Calculated properties

formula & space group & case & functional & result \\
\hline
21H-SiC & - & electrons & r²SCAN + SOC & Seebeck coefficient α for a doping density of 1e+18/cm³ at 600 K -497 uV/K; Seebeck coefficient α for a doping density of 1e+19/cm³ at 600 K -298 uV/K; Seebeck coefficient α for a doping density of 1e+20/cm³ at 600 K -107 uV/K \\
Ca$_{3}$VN$_{3}$ & #63 & electrons & HSE06 + SOC & Seebeck coefficient α for a doping density of 1e+18/cm³ at 600 K -745 uV/K; Seebeck coefficient α for a doping density of 1e+19/cm³ at 600 K -546 uV/K; Seebeck coefficient α for a doping density of 1e+20/cm³ at 600 K -350 uV/K; Seebeck coefficient α for a doping density of 1e+21/cm³ at 600 K -163 uV/K \\
La$_{2}$Ag$_{2}$O$_{2}$SeS & #99 & holes & r²SCAN + SOC & Seebeck coefficient α for a doping density of 1e+18/cm³ at 600 K 618 uV/K; Seebeck coefficient α for a doping density of 1e+19/cm³ at 600 K 421 uV/K; Seebeck coefficient α for a doping density of 1e+20/cm³ at 600 K 238 uV/K; Seebeck coefficient α for a doping density of 1e+21/cm³ at 600 K 95 uV/K \\
PtAsP & #198 & electrons & HSE06 + SOC & Seebeck coefficient α for a doping density of 1e+18/cm³ at 600 K -524 uV/K; Seebeck coefficient α for a doping density of 1e+19/cm³ at 600 K -332 uV/K; Seebeck coefficient α for a doping density of 1e+20/cm³ at 600 K -177 uV/K; Seebeck coefficient α for a doping density of 1e+21/cm³ at 600 K -106 uV/K \\